compound, symmetry, method, average plasma frequency [eV]
V5Ge3N, "P6_3/mcm, No. 193", "r2SCAN, from the Fermi surface", 1.92
RbBiInF6, F-43m, "r2SCAN, from the Fermi surface", 2.41
Ag2Sn, P-3m1, "r2SCAN+rVV10, from the Fermi surface", 8.00
Cs6Ba2Pd, "P-3m1, No. 164", "r2SCAN+rVV10, from the Fermi surface", 2.33
BaAcH4, "P4/mmm, No. 123", "r2SCAN, from the Fermi surface", 3.35
TiNiPd2, "P4/mmm, No. 123", "r2SCAN, from the Fermi surface", 2.63
W3O6(P2O7), "Amm2, No. 38", "r2SCAN+rVV10, from the Fermi surface", 2.69
LiAl3H, "P4/nmm, No. 129", "r2SCAN, from the Fermi surface", 8.19
Hg3SbO2F6, "R-3m, No. 166", "r2SCAN+rVV10, from the Fermi surface", 2.97
InSn4, "P6/mmm, No. 191", "r2SCAN, from the Fermi surface", 8.98
Ge3Si3As, "Pnma, No. 62", "r2SCAN, from the Fermi surface", 3.22
Ba3BiN4, "Immm, No. 71", "r2SCAN, from the Fermi surface", 2.05
DyFeB4, "Cmmm, No. 65", "r2SCAN, from the Fermi surface", 2.86
PaRuGe, "P2_1/m, No. 11", "r2SCAN, from the Fermi surface", 2.23
Zn5Ga3Al3, "R3m, No. 160", "r2SCAN, from the Fermi surface", 8.42
AgAl3, "Pm-3m, No. 221", "r2SCAN, from the Fermi surface", 10.51